DFT results

Compound & Symmetry & Theory & Result \\
\hline
B4O5S & P1 & r²SCAN+rVV10 & volumetric mass density 2.02 g/cm³; decomposition energy (negative if stable) 75 meV atom⁻¹; atomisation energy per atom 6.41 eV/atom \\
Bi2B9S9 & P2/m & r²SCAN+rVV10 & volumetric mass density 4.09 g/cm³; decomposition energy (negative if stable) 17 meV atom⁻¹; atomisation energy per atom 4.90 eV/atom \\
Y4N2Se2S & C2/m & r2SCAN & volumetric mass density 4.75 g/cm³; decomposition energy (negative if stable) -13 meV atom⁻¹; atomisation energy per atom 5.95 eV/atom \\
HgSnGeAs2 & Imma & r²SCAN+rVV10 & net magnetic moment μ 0.00 μ_B/atom \\
Cr2Sn2S5 & Pnma & r²SCAN+rVV10 & calculated E_g^dir 1.32 eV \\
Ba3Ni2SeO9 & R3m & r²SCAN+U & net magnetic moment μ 0.00 μ_B/atom \\
Ni3SiO5 & R-3 & r²SCAN+U & calculated E_g^dir 3.66 eV \\
SiTeSe & C2/m & r²SCAN+rVV10 & average volume per atom 31.8 Å^3/atom \\